Computed values

Compound & Space group & Case & Functional & Result \\
\hline
trigonal SrFeIrSe$_{6}$ & P312 & - & PBEsol+DMFT & maximum long-time d-shell magnetic moment in the paramagnetic phase 0.966 μ_B; maximum equal-time d-shell moment 1.924 μ_B; quasiparticle mass enhancement factor m*/m$_{b}$ 1.667 \\
orthorhombic MnNi$_{5}$ & Cmmm & - & PBEsol+DMFT & maximum long-time d-shell magnetic moment in the paramagnetic phase 3.485 μ_B; maximum equal-time d-shell moment 3.656 μ_B \\
cubic Ni$_{7}$Ge & Fm$\bar{3}$m & +1.2% (001) biaxial strain & PBEsol+DMFT & maximum long-time d-shell magnetic moment in the paramagnetic phase 0.290 μ_B; maximum equal-time d-shell moment 1.046 μ_B; quasiparticle mass enhancement factor m*/m$_{b}$ 1.981 \\
TiTa3Si2 & Fmm2 & +0.5% biaxial strain in the (001) plane & PBEsol+DMFT & maximum long-time d-shell magnetic moment in the paramagnetic phase 0.112 μ_B; maximum equal-time d-shell moment 1.610 μ_B; quasiparticle mass enhancement factor m*/m$_{b}$ 1.044 \\
orthorhombic Cs$_{2}$VI$_{3}$F & Immm & - & PBEsol+DMFT & maximum long-time d-shell magnetic moment in the paramagnetic phase 2.994 μ_B; maximum equal-time d-shell moment 3.041 μ_B \\
monoclinic TiGeN$_{2}$O & Cc & - & PBEsol+DMFT & maximum long-time d-shell magnetic moment in the paramagnetic phase 0.000 μ_B; maximum equal-time d-shell moment 1.276 μ_B \\
trigonal SrMgRh$_{2}$Ge$_{2}$ & P$\bar{3}$m1 & - & PBEsol+DMFT & maximum long-time d-shell magnetic moment in the paramagnetic phase 0.049 μ_B; maximum equal-time d-shell moment 1.103 μ_B; quasiparticle mass enhancement factor m*/m$_{b}$ 1.062 \\
orthorhombic YRhIn$_{2}$ & Cmcm & - & PBEsol+DMFT & maximum long-time d-shell magnetic moment in the paramagnetic phase 0.028 μ_B; maximum equal-time d-shell moment 1.142 μ_B; quasiparticle mass enhancement factor m*/m$_{b}$ 1.023 \\